DFT results

| formula | symmetry | case | method | remark | result | experimental value |
|---|---|---|---|---|---|---|
| alpha-Ga2O3 | - | Ge-for-Ga substitution | HSE06 + a hydrogenic model with r2SCAN's band mass | the host's gap may be too narrow; this method missed its lab check | (+/0) donor level above the valence band 4.62 eV; (+/0) donor level below the conduction band 0.02 eV | Ga2O3 (β, C2/m): defect level below the conduction band 17.5 meV (for Ge, donor) |
| excess Ni atom in non-crystalline Si3N4 | - | mean over cells' lowest sites | DD-PBE0 on r2SCAN geometries | not checked against measurements; a learned potential made the glass; the guest binds to a flaw of the glass in some cells; charge or spin leaves the guest in some cells | (0/-) acceptor level above the valence band 3.17 eV | - |
| N_Cl substitutional defect in freestanding single-layer β-ZrNCl | - | - | r2SCAN+rVV10 with spin–orbit coupling | one charge is never the lowest in HSE06 (negative U); such values missed their lab check | (0/-) acceptor level above the valence band 1.75 eV; (0/-) acceptor level below the conduction band 0.44 eV; vacuum-aligned ε(0/-1) -5.20 eV; (-/2-) double acceptor level above the valence band 1.34 eV; (-/2-) double acceptor level below the conduction band 0.86 eV; vacuum-aligned ε(-1/-2) -5.61 eV | - |
| 2H-MoS2 | P63/mmc | Fe on Mo's site | HSE06 | less sure for a partly filled d or f shell; a charge may not be stable; this method missed its lab check | (0/-) acceptor level above the valence band 0.74 eV; (0/-) acceptor level below the conduction band 0.71 eV; (-/2-) double acceptor level above the valence band 0.86 eV; (-/2-) double acceptor level below the conduction band 0.59 eV | - |
| Mo-site W paired with a neighbouring Se vacancy in free-standing ML 2H-MoSe2 | - | - | rev-vdW-DF2 | such values missed their lab check | (0/-) acceptor level above the valence band 1.37 eV; (0/-) acceptor level below the conduction band 0.13 eV; vacuum-aligned ε(0/-1) -4.17 eV | - |
| α-quartz SiO2 | - | complex formed by a Mg-for-Si substitution and a Sn-for-Si substitution, net spin 1 μB at charge +1 and 0 μB at charge 0 | HSE06 | it has rearranged away from the named sites; the same atoms are lower as another defect | (+/0) donor level above the valence band 1.61 eV; (+/0) donor level below the conduction band 6.21 eV | - |
| B-Ta2O5 | C2/c, monoclinic | Ag interstitial | r2SCAN with HSE06 band edges + a hydrogenic model with r2SCAN's band mass | a lower state may be missing; less sure for a partly filled d or f shell; the host's gap is unsure | (+/0) donor level above the valence band 4.71 eV; (+/0) donor level below the conduction band 0.03 eV | - |
| bismuth ad-atom on a free-standing GaSe sheet one layer thick | - | - | dielectric-dependent range-separated hybrid r2SCAN | the defect holds the carrier little better than the perfect sheet does; the same atoms are lower as another defect; a charge is only barely stable; such values missed their lab check | (-/2-) double acceptor level above the valence band 3.85 eV; (-/2-) double acceptor level below the conduction band -0.11 eV; vacuum-aligned ε(-1/-2) -2.95 eV | - |
| Sn substitutional at the Se site of freestanding single-layer InSe | - | - | dielectric-dependent range-separated hybrid r2SCAN | such values missed their lab check | (+/0) donor level above the valence band 0.77 eV; (+/0) donor level below the conduction band 2.40 eV; vacuum-aligned ε(+1/0) -6.17 eV; (0/-) acceptor level above the valence band 2.33 eV; (0/-) acceptor level below the conduction band 0.85 eV; vacuum-aligned ε(0/-1) -4.62 eV | - |
| c-Si | - | Cl interstitial, in its lowest form at each charge | r²SCAN | - | (+/0) donor level above the valence band 0.72 eV; pressure coefficient of ε(+1/0) − EV -15 meV/GPa; pressure derivative of the (+1/0) level depth below the conduction-band minimum -3 meV/GPa | - |
| α-GeSe | Pnma, orthorhombic | Y-for-Ge substitution | DD-RSH-CAM + a hydrogenic model with r2SCAN's band mass | this method missed its lab check | (+/0) donor level above the valence band 1.28 eV; (+/0) donor level below the conduction band 0.01 eV | - |
| an adatom of Sn on free-standing monolayer SnSe (puckered) | - | - | HSE06 | such values missed their lab check | (0/-) acceptor level above the valence band 1.38 eV; (0/-) acceptor level below the conduction band 0.22 eV; vacuum-aligned ε(0/-1) -3.39 eV | - |
| W-substitutional Mn in freestanding ML 2H-WS2 | - | - | dielectric-dependent range-separated hybrid r2SCAN | such values missed their lab check | (+/0) donor level above the valence band 0.97 eV; (+/0) donor level below the conduction band 1.96 eV; vacuum-aligned ε(+1/0) -5.46 eV; (0/-) acceptor level above the valence band 1.91 eV; (0/-) acceptor level below the conduction band 1.02 eV; vacuum-aligned ε(0/-1) -4.52 eV | - |
| corundum (Al2O3) | - | N interstitial, in its lowest form at each charge | HSE06 | not checked against measurements | (0/-) acceptor level above the valence band 3.88 eV; pressure coefficient of ε(0/-1) − EV -7 meV/GPa; pressure derivative of the (0/-1) level depth below the conduction-band minimum 58 meV/GPa | - |
| zinc-blende ZnSe | F-43m, cubic | Sn-for-Se substitution | r2SCAN with HSE06 band edges + a polaron self-interaction correction | may be too deep; a charge may not be stable; the host's gap may be too narrow | (-/2-) double acceptor level above the valence band 2.33 eV; (-/2-) double acceptor level below the conduction band 0.09 eV | - |
| InAl7N8 | Cm, monoclinic | Ir-for-Al substitution, an ordered alloy, on the 4b site with 4 N neighbours at a mean 1.90 Å | r2SCAN with HSE06 band edges | spin-orbit coupling matters here, and is left out; less sure for a partly filled d or f shell; the host's gap may be too narrow | (-/2-) double acceptor level above the valence band 3.88 eV; (-/2-) double acceptor level below the conduction band 0.65 eV | - |
| C substitutional at the O site of freestanding single-layer BiOCl | - | - | r2SCAN+rVV10 | such values missed their lab check | (2+/2-) transition level above the valence band 1.69 eV; (2+/2-) transition level below the conduction band 1.50 eV; vacuum-aligned ε(+2/-2) -6.02 eV | - |
| monoclinic ZrO2 | - | H interstitial, net spin 0 μB at charge +1 and 1 μB at charge 0 | HISS | one charge is never the lowest (negative U); this method missed its lab check | (+/0) donor level above the valence band 5.77 eV; (+/0) donor level below the conduction band 0.37 eV | - |
| ZnTe | F-43m | C on Te's site | DD-RSH-CAM | spin-orbit coupling matters here, and is left out | (0/-) acceptor level above the valence band 0.11 eV; (0/-) acceptor level below the conduction band 2.69 eV; (-/2-) double acceptor level above the valence band 0.74 eV; (-/2-) double acceptor level below the conduction band 2.07 eV | - |
| wurtzite AlN | P63mc | Ta on Al's site | r2SCAN with HSE06 band edges | spin-orbit coupling matters here, and is left out; less sure for a partly filled d or f shell; the host's gap may be too narrow | (2+/+) double donor level above the valence band 3.44 eV; (2+/+) double donor level below the conduction band 2.16 eV; (+/0) donor level above the valence band 4.12 eV; (+/0) donor level below the conduction band 1.48 eV; (0/-) acceptor level above the valence band 5.27 eV; (0/-) acceptor level below the conduction band 0.33 eV | - |
| rutile SnO2 | P4_2/mnm, tetragonal | Zn interstitial | DD-RSH-CAM + a hydrogenic model with r2SCAN's band mass | a lower state may be missing; the host's gap may be too wide; this method missed its lab check | (2+/+) double donor level above the valence band 4.04 eV; (2+/+) double donor level below the conduction band 0.10 eV; (+/0) donor level above the valence band 4.12 eV; (+/0) donor level below the conduction band 0.03 eV | - |
| ferroelectric LiTaO3 | R3c | interstitial H | DD-RSH-CAM | a lower state may be missing; this method missed its lab check | (+/-) transition level above the valence band 5.56 eV; (+/-) transition level below the conduction band 1.06 eV | - |
| diamond-cubic Ge | Fd-3m, cubic | substitutional Ag impurity, net spin 1 μB at charge -2 and 0 μB at charge -3 | DD-r2SCAN | one charge would lose its carrier to a band | (2-/3-) triple acceptor level above the valence band 0.75 eV; (2-/3-) triple acceptor level below the conduction band -0.04 eV | - |
| GeSi3 | P-4m2, tetragonal | Al-for-Ge substitution, an ordered alloy | r2SCAN with HSE06 band edges + a hydrogenic model with r2SCAN's band mass | this method missed its lab check | (0/-) acceptor level above the valence band 0.03 eV; (0/-) acceptor level below the conduction band 0.90 eV | - |
| cubic Sc2O3 | Ia-3 | S on O's site | DD-RSH-CAM | an unsure finite-size correction; the host's gap may be too wide | (6+/4+) transition level above the valence band 1.92 eV; (6+/4+) transition level below the conduction band 5.36 eV | - |
| GaAl7N8 | Cm, monoclinic | Sb-for-Ga substitution, an ordered alloy | r2SCAN with HSE06 band edges | the host's gap may be too narrow | (0/-) acceptor level above the valence band 4.73 eV; (0/-) acceptor level below the conduction band 0.50 eV | - |
| 4H-SiC | - | Sr-for-Si substitution, on the 2a site with 4 C neighbours at a mean 1.88 Å | DD-RSH-CAM | - | (2+/+) double donor level above the valence band 0.49 eV; (2+/+) double donor level below the conduction band 2.85 eV; (+/0) donor level above the valence band 0.96 eV; (+/0) donor level below the conduction band 2.38 eV; (0/-) acceptor level above the valence band 1.36 eV; (0/-) acceptor level below the conduction band 1.98 eV | - |
| cubic Y2O3 | Ia-3 | interstitial Ag | HSE06 | a lower state may be missing; the guest may have taken a host atom's site; the carriers may be the host's own; less sure for a partly filled d or f shell; the host's gap may be too narrow; this method missed its lab check | (+/-) transition level above the valence band 4.35 eV; (+/-) transition level below the conduction band 1.30 eV | - |
| O-site N dopant in amorphous InGaZnO (In/Ga/Zn = 2/3/1) | - | at an O site originally bonded to Ga at 1.87 Å, In at 2.12 Å, In at 2.14 Å | r²SCAN | a learned potential made the glass; not checked against measurements, and a related check on crystals missed; one site in one model | (+/-) transition level above the valence band 1.11 eV | - |
| one N atom replacing one O atom in a-In2O3 | - | mean over sites | HSE06 | a learned potential made the glass; not checked against measurements, and a related check on crystals missed | (+/-) transition level above the valence band 1.72 eV | - |
| Ti adatom on freestanding monolayer 1T-PtS2 | - | - | r2SCAN+rVV10 | one charge is never the lowest in HSE06 (negative U); such values missed their lab check | (2+/+) double donor level above the valence band -0.31 eV; (2+/+) double donor level below the conduction band 2.38 eV; vacuum-aligned ε(+2/+1) -6.99 eV | - |
| an adatom of Ti on free-standing monolayer 2H-MoTe2 | - | - | dielectric-dependent range-separated hybrid r2SCAN | the defect holds the carrier little better than the perfect sheet does; the same atoms are lower as another defect; such values missed their lab check | (0/-) acceptor level above the valence band 1.70 eV; (0/-) acceptor level below the conduction band 0.21 eV; vacuum-aligned ε(0/-1) -3.70 eV | - |